Calculated properties

formula  case  theory  remark  result
Ru(C2H5)Cl(CO)3 on the (0001) surface of ruthenium  -  rev-vdW-DF2  a ligand is bound by another atom than usual  total net Bader charge summed over the adsorbate atoms -1.09 e; change in work function due to adsorption of one adsorbate per 1.59 nm² 0.16 eV; wavenumber of the stiffest harmonic adsorbate mode 3036 cm-1
H2 adsorbed on Mo(110) with a precoverage of 12.5 CO nm⁻²  supercell area of 1.12 nm²  rev-vdW-DF2  -  total net Bader charge summed over the adsorbate atoms 0.01 e; change in surface work function after adsorption -0.01 eV; wavenumber of the stiffest harmonic adsorbate mode 4300 cm-1
atomic H adsorbed on α-cristobalite SiO2(101) with 4.9 OCH3 per nm²  coverage 0.61 per nm²  r2SCAN+rVV10  at best metastable, as a reacted form is lower in r2SCAN+rVV10  q_ads (Bader, net) 0.01 e; adsorption-induced vacuum level shift 0.02 eV; absolute Hirshfeld spin moment of the adsorbate 0.83 Bohr magnetons